Computed values

| formula | space group | system | theory | remark | result |
|---|---|---|---|---|---|
| La6Co2Pd | P-31m, no. 162 | - | DFT-PBEsol | - | density of states N(E) averaged over approximately EF ± 0.2 eV 1.099 states/eV per atom; Hill shear modulus 9.93 GPa; Young's modulus (Voigt–Reuss–Hill average) 25.82 GPa; single-crystal elastic constant C11 41.58 GPa; single-crystal elastic constant C12 14.88 GPa; single-crystal elastic constant C13 12.01 GPa |
| NbIr(101) | P4/mmm, no. 123 | t_film = 6.9 Å | r2SCAN+SOC | doubtful: the cells may differ in a second way, such as a distortion that only some of them made, so their differences needn't come from the stated change | density of states N(E) averaged over approximately EF ± 0.2 eV 0.971 states/eV per atom |
| SrMgIn3 | I-4m2 | (100) surface, 9.3 Å film | DFT-PBEsol | doubtful | density of states N(E) averaged over approximately EF ± 0.2 eV 0.478 states/eV per atom |
| ThPt2B2C | I4/mmm, no. 139 | - | r2SCAN+SOC | - | density of states N(E) averaged over approximately EF ± 0.2 eV 0.399 states/eV per atom |
| Ca2PtAs2 | C2/m | (001) surface, 9.6 Å film | DFT (r2SCAN) | - | density of states N(E) averaged over approximately EF ± 0.2 eV 0.520 states/eV per atom |
| CoPt2Pd(11-20) | R-3m, no. 166 | t_film = 6.8 Å | hybrid DFT (HSE06) | - | density of states N(E) averaged over approximately EF ± 0.2 eV 0.430 states/eV per atom; spin polarization around the Fermi energy -36.64 %; maximum local spin moment 2.473 μ_B |
| SrAu2In(10-10) | P6_3/mmc, no. 194 | t_film = 8.3 Å | r2SCAN+SOC | - | density of states N(E) averaged over approximately EF ± 0.2 eV 0.632 states/eV per atom |
| TaAu5 | C2/m, no. 12 | - | optPBE-vdW | - | density of states N(E) averaged over approximately EF ± 0.2 eV 0.465 states/eV per atom |